Relaxed structures from a DFT study of one Zr atom on free-standing monolayer 1H-MoSe2 with one Se vacancy in the upper face

They can include metastable forms and reference structures, such as a clean host or a free molecule. Learned potentials proposed many of the starting structures, and made any amorphous part.

A slab (Mo27Se53Zr, net moment 2 μB), relaxed in r2SCAN+rVV10:
81
Lattice="14.8664 8.5831 0 -14.8664 8.5831 0 0 0 17" pbc="T T F"
Zr -0.001 1.899 6.121
Se -1.865 3.002 7.292
Se 1.863 3.001 7.292
Se -0.001 16.943 7.349
Se -0.001 5.814 7.442
Se -11.486 8.54 7.387
Se 11.483 8.54 7.387
Se -1.697 14.203 7.432
Se 1.695 14.203 7.432
Se -6.621 5.729 7.55
Se 6.619 5.728 7.55
Se -3.36 5.792 7.505
Se 3.358 5.792 7.505
Se -8.24 8.577 7.533
Se -1.669 8.614 7.532
Se 1.667 8.614 7.532
Se 8.237 8.577 7.533
Se -3.323 11.419 7.543
Se -0.001 11.42 7.532
Se 3.321 11.419 7.543
Se -9.835 11.451 7.504
Se 9.833 11.451 7.504
Se -4.984 14.274 7.515
Se 4.982 14.274 7.515
Se -4.975 8.597 7.561
Se 4.973 8.597 7.561
Se -6.6 11.437 7.555
Se 6.598 11.437 7.555
Mo -1.646 0.968 8.88
Mo 1.643 0.969 8.88
Mo -0.001 3.815 8.973
Mo -0.001 15.174 9.005
Mo -3.355 3.844 9.122
Mo 3.353 3.844 9.122
Mo -1.662 6.682 9.148
Mo 1.66 6.682 9.148
Mo -9.932 9.532 9.138
Mo 9.93 9.532 9.138
Mo -3.287 15.248 9.103
Mo 3.285 15.248 9.103
Mo -8.274 6.676 9.196
Mo -4.974 6.688 9.209
Mo 4.972 6.688 9.209
Mo 8.271 6.676 9.196
Mo -6.622 9.54 9.22
Mo -3.314 9.534 9.215
Mo -0.001 9.53 9.195
Mo 3.312 9.534 9.215
Mo 6.62 9.54 9.22
Mo -8.246 12.4 9.203
Mo -4.953 12.393 9.205
Mo -1.66 12.384 9.175
Mo 1.658 12.384 9.175
Mo 4.951 12.393 9.205
Mo 8.244 12.4 9.203
Se -1.588 2.779 10.624
Se 1.586 2.779 10.625
Se -0.001 5.642 10.732
Se -11.736 8.605 10.694
Se 11.733 8.606 10.694
Se -4.927 2.845 10.818
Se 4.925 2.845 10.818
Se -3.291 5.702 10.825
Se 3.289 5.702 10.826
Se -8.32 8.59 10.846
Se -1.648 8.556 10.848
Se 1.646 8.556 10.848
Se 8.318 8.59 10.846
Se -0.001 11.451 10.842
Se -4.904 14.332 10.824
Se 4.902 14.332 10.824
Se -1.605 14.374 10.773
Se 1.603 14.373 10.773
Se -6.626 5.725 10.866
Se 6.624 5.725 10.866
Se -4.969 8.584 10.879
Se 4.967 8.584 10.879
Se -6.607 11.452 10.875
Se -3.292 11.455 10.865
Se 3.29 11.455 10.865
Se 6.605 11.452 10.875

A slab (Mo27Se53Zr, net moment 2 μB), relaxed in r2SCAN+rVV10:
81
Lattice="14.8664 8.5831 0 -14.8664 8.5831 0 0 0 17" pbc="T T F"
Zr -0.001 15.22 5.945
Se -0.001 0.072 7.57
Se -1.678 2.89 7.647
Se 1.676 2.891 7.646
Se -11.509 8.6 7.619
Se 11.507 8.601 7.619
Se -1.739 14.261 7.62
Se 1.736 14.261 7.62
Se -4.968 2.872 7.716
Se 4.966 2.873 7.716
Se -9.861 5.718 7.698
Se -6.588 5.722 7.733
Se -3.306 5.728 7.726
Se -0.001 5.729 7.71
Se 3.303 5.728 7.726
Se 6.586 5.722 7.733
Se 9.858 5.718 7.698
Se -8.234 8.586 7.72
Se -4.953 8.577 7.742
Se -1.658 8.575 7.73
Se 1.655 8.576 7.73
Se 4.951 8.577 7.742
Se 8.231 8.586 7.72
Se -6.613 11.441 7.731
Se -3.324 11.418 7.714
Se -0.001 11.42 7.689
Se 3.322 11.418 7.714
Se 6.611 11.441 7.731
Mo -13.207 9.507 9.217
Mo 13.205 9.506 9.217
Mo -0.001 15.29 9.183
Mo -0.001 3.787 9.325
Mo -11.544 6.715 9.301
Mo 11.542 6.715 9.301
Mo -9.916 9.535 9.349
Mo 9.914 9.534 9.349
Mo -1.644 12.397 9.331
Mo 1.641 12.397 9.331
Mo -6.606 3.815 9.388
Mo -3.296 3.803 9.36
Mo 3.294 3.804 9.36
Mo 6.604 3.816 9.388
Mo -8.246 6.679 9.378
Mo -4.945 6.671 9.399
Mo -1.649 6.668 9.382
Mo 1.646 6.668 9.382
Mo 4.943 6.671 9.399
Mo 8.243 6.679 9.378
Mo -6.604 9.539 9.394
Mo -3.301 9.537 9.391
Mo -0.001 9.541 9.373
Mo 3.299 9.538 9.391
Mo 6.602 9.539 9.394
Mo -4.954 12.406 9.371
Mo 4.952 12.406 9.371
Se -1.6 14.415 10.921
Se 1.598 14.415 10.921
Se -1.606 2.75 10.962
Se 1.604 2.751 10.962
Se -3.285 5.692 11.043
Se -0.001 5.673 11.018
Se 3.283 5.692 11.043
Se -9.938 5.751 11.006
Se 9.936 5.751 11.006
Se -11.652 8.587 10.97
Se -8.281 8.589 11.035
Se -1.643 8.581 11.041
Se 1.64 8.581 11.041
Se 8.279 8.588 11.035
Se 11.65 8.587 10.97
Se -9.931 11.428 11.025
Se 9.929 11.428 11.025
Se -6.6 11.455 11.043
Se -3.282 11.476 11.025
Se -0.001 11.478 11.009
Se 3.279 11.476 11.024
Se 6.598 11.455 11.044
Se -6.606 5.721 11.05
Se 6.604 5.721 11.05
Se -4.95 8.585 11.055
Se 4.947 8.585 11.055

A slab (Mo27Se53Zr, net moment 2 μB), relaxed in r2SCAN+rVV10:
81
Lattice="14.8664 8.5831 0 -14.8664 8.5831 0 0 0 17" pbc="T T F"
Zr -13.219 7.631 6.119
Se -0.193 0.111 7.342
Se -11.335 8.695 7.296
Se 1.668 14.051 7.296
Se -1.718 2.95 7.433
Se 1.654 2.949 7.388
Se -9.832 5.676 7.444
Se 11.452 8.595 7.432
Se -1.727 14.258 7.388
Se -4.977 2.873 7.533
Se 5 2.924 7.506
Se -6.574 5.72 7.534
Se -3.317 5.75 7.545
Se 3.309 5.742 7.535
Se 9.87 5.713 7.516
Se -0.014 5.761 7.516
Se -8.171 8.596 7.507
Se 8.228 8.58 7.545
Se -3.319 11.428 7.534
Se -0.032 11.372 7.506
Se 3.336 11.36 7.507
Se 6.625 11.415 7.534
Se 6.605 5.733 7.556
Se -4.934 8.591 7.563
Se -1.663 8.579 7.557
Se 1.65 8.568 7.552
Se 4.958 8.559 7.563
Se -6.596 11.452 7.552
Mo -13.207 9.52 8.879
Mo 0.018 15.259 8.88
Mo -1.722 0.994 9.003
Mo -11.563 6.675 8.975
Mo -0.018 3.805 9.104
Mo 3.289 3.799 9.139
Mo 11.562 6.696 9.104
Mo -9.86 9.565 9.124
Mo 1.652 12.338 9.124
Mo -1.646 12.417 9.139
Mo -6.614 3.817 9.196
Mo -3.312 3.826 9.175
Mo 6.616 3.825 9.205
Mo -8.25 6.679 9.15
Mo -4.953 6.684 9.217
Mo -1.658 6.674 9.206
Mo 1.646 6.663 9.197
Mo 4.951 6.661 9.221
Mo 8.257 6.681 9.206
Mo -6.589 9.545 9.21
Mo -3.294 9.547 9.221
Mo -0.005 9.523 9.205
Mo 3.305 9.515 9.21
Mo 6.601 9.529 9.217
Mo 9.896 9.537 9.175
Mo -4.948 12.409 9.197
Mo 4.956 12.387 9.15
Se -11.667 8.568 10.625
Se 1.612 14.402 10.626
Se 1.584 2.699 10.694
Se -9.98 5.761 10.734
Se -1.546 14.444 10.694
Se -1.616 2.783 10.772
Se 4.927 2.843 10.82
Se -4.949 2.857 10.843
Se -6.633 5.731 10.849
Se -0.004 5.662 10.825
Se 3.279 5.665 10.847
Se 9.961 5.754 10.825
Se -8.283 8.581 10.827
Se 11.648 8.59 10.772
Se -3.267 11.493 10.847
Se 0 11.477 10.82
Se 3.293 11.465 10.828
Se 6.586 11.461 10.849
Se -3.301 5.705 10.866
Se 6.615 5.719 10.876
Se -4.949 8.593 10.881
Se -1.646 8.577 10.876
Se 1.645 8.565 10.868
Se 4.949 8.571 10.881
Se 8.275 8.588 10.866
Se -6.595 11.457 10.868

A slab (Mo27Se53Zr, net moment 2 μB), relaxed in r2SCAN+rVV10:
81
Lattice="14.8664 8.5831 0 -14.8664 8.5831 0 0 0 17" pbc="T T F"
Se -14.733 8.523 6.575
Se 1.913 14.149 6.571
Se 11.392 8.439 6.7
Se -11.418 8.539 6.694
Se -1.682 3.229 6.751
Se 9.678 5.608 6.777
Se -9.751 5.663 6.779
Se 3.39 11.383 6.824
Se 6.676 11.398 6.849
Se 0.004 11.482 6.831
Se -1.682 14.335 6.787
Se -4.895 2.9 6.852
Se 4.855 2.868 6.908
Se -6.539 5.74 6.854
Se 3.231 5.689 6.937
Se 6.491 5.689 6.912
Se -3.304 5.877 6.9
Se 0.004 5.958 6.855
Se 4.953 8.536 6.893
Se 8.228 8.545 6.882
Se -8.231 8.596 6.861
Se 1.669 8.646 6.892
Se -4.962 8.667 6.881
Se -1.668 8.707 6.89
Se -6.7 11.437 6.903
Se -3.343 11.504 6.876
Se 1.495 2.825 6.974
Mo 0.449 15.108 8.241
Mo 13.273 7.908 8.252
Mo -11.434 6.615 8.382
Mo -13.081 9.185 8.369
Mo 1.731 12.4 8.437
Mo -6.56 3.818 8.508
Mo -3.332 3.965 8.545
Mo 11.198 6.536 8.461
Mo 8.176 6.617 8.546
Mo -8.207 6.666 8.493
Mo -4.961 6.777 8.538
Mo -9.929 9.497 8.507
Mo 6.611 9.511 8.534
Mo 0.013 9.633 8.534
Mo 3.341 9.552 8.539
Mo 9.923 9.564 8.473
Mo -5.037 12.406 8.548
Mo 5.024 12.377 8.476
Mo -1.639 12.455 8.48
Zr -0.851 1.713 8.614
Mo 3.197 3.76 8.578
Mo 6.515 3.791 8.574
Mo -0.076 4.19 8.577
Mo 4.886 6.655 8.582
Mo -1.642 6.84 8.567
Mo 1.636 6.775 8.578
Mo -6.631 9.551 8.551
Mo -3.326 9.636 8.553
Se -1.516 14.537 9.979
Se 1.432 2.581 10.091
Se -9.846 5.694 10.119
Se -11.557 8.435 10.149
Se 11.656 8.6 10.057
Se 3.352 11.479 10.147
Se 0.034 11.566 10.142
Se 1.795 14.324 10.111
Se -4.924 2.868 10.164
Se -6.582 5.729 10.172
Se 3.224 5.684 10.235
Se 6.523 5.699 10.233
Se -3.333 5.875 10.198
Se -8.28 8.558 10.177
Se 4.961 8.585 10.217
Se 8.293 8.582 10.158
Se -4.967 8.66 10.218
Se -1.656 8.737 10.217
Se 1.668 8.693 10.213
Se -10.012 11.383 10.213
Se -6.674 11.434 10.22
Se 6.648 11.44 10.163
Se -3.288 11.559 10.185
Se 9.771 5.673 10.275
Se -0.003 5.969 10.303
Se -1.728 3.28 10.43

A slab (Mo27Se53Zr, net moment 2 μB), relaxed in r2SCAN+rVV10:
81
Lattice="14.8664 8.5831 0 -14.8664 8.5831 0 0 0 17" pbc="T T F"
Se 0.417 16.766 6.054
Se -1.781 3.494 6.213
Se -11.388 8.514 6.544
Se 1.569 2.811 6.58
Se 9.827 5.676 6.639
Se 0.027 5.971 6.632
Se 1.765 14.147 6.635
Se -1.583 14.195 6.554
Se 3.298 5.74 6.725
Se -3.371 5.91 6.75
Se -9.916 11.436 6.698
Se -6.633 11.425 6.749
Se 5.045 14.249 6.723
Se -6.584 5.735 6.794
Se 6.604 5.736 6.77
Se -8.211 8.574 6.758
Se -4.954 8.637 6.798
Se 4.968 8.585 6.79
Se 8.319 8.616 6.844
Se -1.655 8.678 6.781
Se 1.674 8.651 6.791
Se 0.005 11.435 6.77
Se 3.345 11.413 6.777
Se 6.625 11.423 6.796
Se 9.869 11.421 6.787
Se -3.288 11.453 6.771
Se 11.68 8.625 7.055
Zr -0.901 1.376 7.235
Mo -13.131 9.257 8.088
Mo 0.094 15.251 8.143
Mo -0.058 4.042 8.175
Mo -3.24 15.033 8.213
Mo 3.252 3.771 8.304
Mo -3.348 3.908 8.288
Mo -11.519 6.649 8.295
Mo -6.602 3.827 8.449
Mo 6.581 3.801 8.393
Mo -8.252 6.678 8.424
Mo 1.652 6.713 8.399
Mo 4.939 6.663 8.42
Mo 8.289 6.669 8.427
Mo -1.636 6.758 8.395
Mo -9.925 9.512 8.354
Mo -6.614 9.558 8.444
Mo -4.975 12.401 8.384
Mo 1.67 12.38 8.407
Mo 4.975 12.392 8.437
Mo -1.627 12.469 8.388
Mo -4.969 6.748 8.463
Mo 3.327 9.548 8.46
Mo 6.607 9.522 8.461
Mo -3.3 9.585 8.459
Mo 0.004 9.576 8.458
Mo 9.923 9.582 8.572
Mo 12.843 8.451 9.305
Se -1.593 2.633 9.593
Se 1.488 2.669 9.742
Se 1.632 14.404 9.939
Se 4.866 2.841 10.002
Se 3.261 5.634 10.022
Se -3.269 5.734 10.04
Se -0.004 5.718 10.034
Se -11.663 8.541 9.966
Se -4.866 14.322 10.008
Se -4.885 2.983 10.093
Se -9.935 5.743 10.052
Se -6.617 5.749 10.107
Se 6.601 5.698 10.062
Se 4.95 8.547 10.112
Se 8.226 8.549 10.124
Se -8.306 8.601 10.067
Se -4.961 8.639 10.128
Se -1.648 8.617 10.109
Se 1.66 8.587 10.101
Se 6.614 11.444 10.111
Se -6.631 11.477 10.075
Se -3.292 11.534 10.068
Se -0.008 11.514 10.089
Se 3.308 11.469 10.104
Se -1.515 14.637 10.055
Se 11.201 8.866 10.946

A slab (Mo27Se53Zr, net moment 2 μB), relaxed in r2SCAN+rVV10:
81
Lattice="14.8664 8.5831 0 -14.8664 8.5831 0 0 0 17" pbc="T T F"
Se -2.554 3.412 6.09
Se 1.672 2.848 7.281
Se 0.185 16.969 7.313
Se 9.87 5.704 7.448
Se -3.342 5.907 7.423
Se -11.47 8.576 7.398
Se 9.708 11.422 7.377
Se 1.774 14.182 7.369
Zr -1.025 2.069 7.46
Se -9.866 5.713 7.48
Se 3.291 5.746 7.501
Se 6.593 5.725 7.492
Se -6.614 5.776 7.482
Se 0.028 5.766 7.469
Se -8.226 8.604 7.494
Se -4.942 8.649 7.518
Se -1.638 8.641 7.529
Se 1.643 8.618 7.522
Se 4.933 8.576 7.502
Se 8.222 8.566 7.467
Se -6.592 11.447 7.509
Se 3.32 11.411 7.51
Se 6.56 11.441 7.483
Se -9.883 11.454 7.469
Se -3.264 11.478 7.534
Se -0.004 11.461 7.535
Se -1.66 14.309 7.499
Se 11.686 8.689 7.604
Mo -3.386 3.836 8.836
Mo -13.163 9.504 8.956
Mo 0.209 15.198 9.022
Mo -6.648 3.845 9.118
Mo 3.292 3.779 9.098
Mo 6.612 3.821 9.148
Mo 0.232 3.879 9.122
Mo -11.552 6.671 9.088
Mo -1.637 6.679 9.122
Mo 8.255 6.667 9.146
Mo 11.43 6.671 9.141
Mo -9.903 9.54 9.126
Mo 6.586 9.531 9.146
Mo 9.836 9.594 9.105
Mo -8.25 6.702 9.151
Mo -4.958 6.727 9.151
Mo 1.643 6.716 9.171
Mo 4.948 6.671 9.157
Mo 3.306 9.535 9.183
Mo -6.603 9.554 9.178
Mo -3.295 9.575 9.194
Mo 0.01 9.568 9.2
Mo -4.95 12.419 9.162
Mo 1.685 12.392 9.16
Mo 4.954 12.4 9.158
Mo -1.625 12.463 9.182
Mo 13.431 8.564 9.493
Se -1.587 2.49 10.025
Se -4.906 2.924 10.676
Se -3.28 5.607 10.682
Se -11.641 8.58 10.726
Se -1.56 14.593 10.749
Se 1.671 2.734 10.765
Se 4.938 2.866 10.779
Se -9.914 5.75 10.788
Se -6.601 5.739 10.803
Se -0.012 5.722 10.828
Se 3.285 5.681 10.787
Se 6.6 5.723 10.811
Se 9.874 5.708 10.836
Se -8.28 8.599 10.819
Se -4.947 8.598 10.843
Se -1.652 8.565 10.826
Se 4.959 8.57 10.825
Se 8.242 8.603 10.794
Se 3.322 11.449 10.835
Se -6.609 11.461 10.823
Se -3.278 11.507 10.841
Se 0.012 11.497 10.846
Se 6.613 11.452 10.804
Se 1.705 14.336 10.801
Se 11.394 8.541 10.91
Se 1.657 8.598 10.854

A slab (Mo27Se53Zr, net moment 2 μB), relaxed in r2SCAN+rVV10:
81
Lattice="14.8664 8.5831 0 -14.8664 8.5831 0 0 0 17" pbc="T T F"
Se -2.158 3.101 5.482
Zr -1.164 2.404 7.52
Se 0 17.156 7.926
Se 1.561 2.882 8.047
Se 4.944 2.87 8.102
Se -9.907 5.724 8.112
Se -0.063 5.689 8.143
Se 3.293 5.739 8.12
Se 6.617 5.738 8.119
Se 9.923 5.737 8.104
Se -11.586 8.612 8.057
Se -8.258 8.58 8.12
Se 1.645 8.573 8.144
Se 4.971 8.598 8.138
Se 11.643 8.701 8.129
Se -6.6 11.434 8.12
Se -3.293 11.431 8.131
Se 0.001 11.43 8.132
Se 3.309 11.447 8.13
Se 6.651 11.452 8.146
Se -1.642 14.295 8.081
Se 1.615 14.301 8.08
Se -4.826 2.873 8.183
Se -3.244 5.639 8.187
Se -6.575 5.71 8.154
Se -4.937 8.551 8.154
Se -1.655 8.555 8.17
Se 8.307 8.619 8.151
Mo 1.546 0.938 9.65
Mo 3.27 3.809 9.747
Mo -11.607 6.703 9.724
Mo 11.596 6.703 9.743
Mo -9.946 9.543 9.748
Mo -0.034 15.361 9.687
Mo -6.562 3.809 9.818
Mo -0.078 3.813 9.843
Mo 6.602 3.816 9.762
Mo -4.929 6.649 9.826
Mo -1.642 6.644 9.841
Mo -8.264 6.679 9.783
Mo 1.638 6.656 9.797
Mo 4.956 6.676 9.78
Mo 8.281 6.685 9.777
Mo -6.611 9.529 9.786
Mo -3.302 9.537 9.809
Mo 0.002 9.536 9.806
Mo 3.307 9.542 9.792
Mo 6.63 9.544 9.799
Mo 9.977 9.553 9.824
Mo -4.946 12.406 9.77
Mo -1.639 12.413 9.776
Mo 1.641 12.418 9.773
Mo 4.963 12.408 9.782
Mo -3.179 3.757 9.875
Mo 13.327 9.399 9.857
Se 1.599 2.764 11.392
Se 4.925 2.862 11.405
Se 3.301 5.687 11.427
Se 6.618 5.72 11.426
Se -9.956 5.753 11.411
Se -11.699 8.603 11.359
Se -8.299 8.593 11.428
Se 4.964 8.582 11.445
Se -6.611 11.452 11.425
Se -3.296 11.473 11.443
Se 0.006 11.466 11.446
Se 3.299 11.471 11.438
Se -4.919 14.318 11.413
Se -1.6 14.398 11.395
Se 1.585 14.411 11.381
Se -1.569 2.713 11.518
Se -4.902 2.861 11.497
Se -6.614 5.723 11.459
Se -3.29 5.671 11.504
Se 0.018 5.698 11.49
Se 11.649 8.535 11.475
Se -4.962 8.583 11.461
Se -1.651 8.588 11.473
Se 1.662 8.577 11.452
Se 8.292 8.582 11.452
Se 6.617 11.454 11.452

A slab (Mo27Se53Zr, net moment 2 μB), relaxed in r2SCAN+rVV10:
81
Lattice="14.8664 8.5831 0 -14.8664 8.5831 0 0 0 17" pbc="T T F"
Se -0.77 16.371 6.182
Zr 0.492 1.195 6.788
Se -1.544 2.832 7.098
Se 11.277 8.471 7.12
Se -1.831 14.006 7.249
Se 1.621 14.296 7.236
Se 1.95 3.228 7.329
Se -11.567 8.682 7.27
Se 9.902 11.438 7.323
Se -5.097 14.197 7.345
Se -9.91 5.749 7.363
Se -6.598 5.73 7.389
Se -3.269 5.719 7.361
Se 0.064 5.838 7.361
Se -8.243 8.604 7.413
Se -4.95 8.56 7.438
Se -1.641 8.596 7.439
Se 8.178 8.574 7.402
Se -3.35 11.354 7.423
Se -0.003 11.404 7.401
Se 3.308 11.461 7.405
Se 6.607 11.46 7.407
Se 5.042 2.922 7.465
Se 6.587 5.74 7.479
Se 3.405 5.868 7.484
Se 1.683 8.63 7.458
Se 4.961 8.639 7.475
Se -6.618 11.412 7.455
Mo 13.162 9.153 8.503
Mo -0.227 15.333 8.617
Mo -3.22 3.723 8.906
Mo 0.143 3.878 8.921
Mo -11.63 6.769 8.926
Mo -3.385 15.187 8.864
Mo 1.847 1.232 8.994
Mo -6.575 3.816 9.029
Mo -8.264 6.69 9.043
Mo -1.623 6.657 9.044
Mo 9.915 9.516 8.963
Mo 4.949 12.442 9.045
Mo 1.626 12.46 8.999
Mo 3.431 3.947 9.141
Mo -4.927 6.631 9.053
Mo 1.685 6.73 9.111
Mo 8.26 6.677 9.08
Mo -6.601 9.509 9.105
Mo -3.308 9.501 9.108
Mo 0.014 9.549 9.103
Mo -9.916 9.55 9.057
Mo 3.31 9.601 9.122
Mo 6.618 9.583 9.101
Mo -1.68 12.322 9.053
Mo -8.217 12.409 9.14
Mo -4.964 12.36 9.087
Mo 5 6.763 9.166
Se -1.462 2.485 10.297
Se 11.736 8.512 10.479
Se -1.631 14.425 10.502
Se 1.427 14.558 10.455
Se -4.838 2.831 10.618
Se -3.241 5.572 10.645
Se -10.005 5.798 10.641
Se 1.681 2.983 10.732
Se -6.6 5.705 10.7
Se 0.003 5.677 10.69
Se -1.638 8.542 10.743
Se -11.642 8.583 10.687
Se -8.286 8.565 10.73
Se 8.333 8.617 10.711
Se 0.024 11.503 10.721
Se 6.63 11.516 10.719
Se 3.27 11.571 10.718
Se -4.905 14.316 10.682
Se 3.344 5.822 10.818
Se 6.661 5.755 10.796
Se -4.945 8.51 10.752
Se 1.66 8.629 10.78
Se 4.983 8.688 10.801
Se -9.871 11.433 10.779
Se -6.574 11.414 10.78
Se -3.298 11.427 10.76

A slab (Mo27Se53Zr, net moment 2 μB), relaxed in r2SCAN+rVV10:
81
Lattice="14.8664 8.5831 0 -14.8664 8.5831 0 0 0 17" pbc="T T F"
Se 11.32 8.486 6.645
Se 14.68 8.534 6.669
Se -1.744 14.232 6.734
Se -1.689 2.863 6.828
Se 3.253 5.88 6.804
Se -8.065 8.438 6.832
Se 8.141 8.546 6.828
Se -5.076 14.223 6.814
Se 1.637 14.327 6.82
Se -6.548 5.646 6.906
Se -9.886 5.713 6.93
Se -3.296 5.675 6.912
Se 6.519 5.67 6.875
Se -0.026 5.778 6.877
Se -11.401 8.54 6.923
Se -4.91 8.523 6.916
Se -1.666 8.587 6.887
Se 1.608 8.645 6.891
Se 4.905 8.628 6.88
Se -6.669 11.373 6.894
Se -3.356 11.4 6.852
Se 6.592 11.446 6.88
Se 9.898 11.412 6.866
Se -0.031 11.468 6.863
Se 3.278 11.479 6.885
Se 1.566 2.853 6.989
Se -10.009 11.364 7.004
Mo 12.925 9.364 8.291
Mo -0.138 15.247 8.349
Mo 11.474 6.641 8.399
Mo -3.291 3.73 8.53
Mo 8.177 6.645 8.494
Mo 4.909 6.721 8.541
Mo 6.569 9.54 8.527
Mo 9.822 9.458 8.463
Mo -0.04 9.58 8.541
Mo 3.262 9.585 8.548
Mo -5.008 12.347 8.512
Mo -1.722 12.406 8.486
Mo 1.606 12.451 8.514
Mo -0.068 3.93 8.561
Mo 3.243 4.208 8.592
Mo -8.157 6.606 8.584
Mo -4.921 6.611 8.581
Mo -1.658 6.689 8.559
Mo 1.623 6.746 8.562
Mo -9.553 9.224 8.606
Mo -6.556 9.468 8.579
Mo -3.295 9.532 8.552
Mo 8.27 12.334 8.551
Mo -8.284 12.368 8.56
Mo 4.951 12.384 8.553
Mo 3.265 15.224 8.554
Mo -11.783 10.31 8.652
Zr 0.583 0.935 8.931
Se -1.584 2.588 10.12
Se 9.87 5.703 10.117
Se 11.48 8.478 10.099
Se -1.713 14.387 10.086
Se 1.49 14.425 10.13
Se -6.543 5.612 10.244
Se -3.267 5.63 10.215
Se 6.567 5.711 10.186
Se -0.036 5.783 10.243
Se -4.885 8.54 10.229
Se 8.209 8.541 10.162
Se -1.658 8.605 10.217
Se 4.929 8.637 10.197
Se 1.603 8.665 10.211
Se 9.923 11.336 10.172
Se -9.965 11.386 10.196
Se -6.623 11.42 10.208
Se 6.597 11.419 10.21
Se -3.331 11.467 10.184
Se -0.057 11.511 10.17
Se 3.247 11.501 10.198
Se 4.954 14.273 10.201
Se 1.644 3.084 10.325
Se 3.288 5.941 10.316
Se -11.443 8.475 10.312
Se -8.039 8.427 10.355

A slab (Mo27Se53Zr, net moment 2 μB), relaxed in r2SCAN+rVV10:
81
Lattice="14.8664 8.5831 0 -14.8664 8.5831 0 0 0 17" pbc="T T F"
Se -0.006 0.01 6.657
Se -1.655 2.93 6.801
Se 1.642 2.93 6.801
Se -11.52 8.561 6.801
Se 11.507 8.561 6.801
Se -1.712 14.289 6.801
Se 1.698 14.289 6.801
Se -4.959 2.869 6.902
Se 4.946 2.87 6.902
Se -9.881 5.711 6.889
Se -6.599 5.729 6.922
Se -3.312 5.737 6.916
Se 3.299 5.736 6.917
Se 6.586 5.729 6.923
Se 9.868 5.712 6.889
Se -0.006 5.774 6.889
Se -8.261 8.593 6.916
Se -4.962 8.594 6.935
Se -1.663 8.608 6.922
Se 1.651 8.608 6.923
Se 4.949 8.593 6.936
Se 8.249 8.593 6.917
Se -6.624 11.443 6.923
Se 6.611 11.443 6.923
Se -3.313 11.451 6.916
Se -0.006 11.458 6.902
Se 3.3 11.451 6.917
Mo -1.616 0.94 8.36
Mo 1.603 0.939 8.36
Mo -0.007 15.316 8.359
Mo -3.287 3.799 8.541
Mo -0.007 3.825 8.489
Mo 3.273 3.799 8.542
Mo -11.57 6.686 8.489
Mo 11.557 6.686 8.489
Mo -9.951 9.54 8.542
Mo 9.94 9.54 8.542
Mo -1.647 12.441 8.541
Mo 1.635 12.442 8.542
Mo -6.602 3.818 8.577
Mo 6.589 3.818 8.577
Mo -8.263 6.682 8.568
Mo -4.955 6.68 8.587
Mo -1.656 6.691 8.568
Mo 1.643 6.691 8.569
Mo 4.942 6.68 8.588
Mo 8.25 6.682 8.569
Mo -6.622 9.544 8.587
Mo 6.61 9.544 8.588
Mo -3.308 9.556 8.587
Mo -0.006 9.561 8.576
Mo 3.296 9.556 8.588
Mo -4.967 12.408 8.569
Mo 4.954 12.408 8.569
Se -1.579 2.761 10.151
Se 1.564 2.759 10.151
Se -4.93 2.853 10.211
Se 4.917 2.853 10.211
Se -9.945 5.749 10.197
Se -6.614 5.727 10.237
Se -3.29 5.699 10.222
Se -0.007 5.7 10.197
Se 3.276 5.698 10.223
Se 6.601 5.727 10.237
Se 9.933 5.748 10.197
Se -11.705 8.58 10.151
Se -8.305 8.593 10.222
Se -4.962 8.594 10.243
Se -1.653 8.596 10.236
Se 1.641 8.596 10.237
Se 4.949 8.594 10.245
Se 8.293 8.593 10.223
Se 11.695 8.58 10.151
Se -6.618 11.457 10.237
Se -3.291 11.489 10.222
Se -0.006 11.491 10.211
Se 3.278 11.49 10.223
Se 6.606 11.458 10.237
Se -1.602 14.438 10.151
Se 1.589 14.441 10.151
Zr -0.006 0.008 10.343
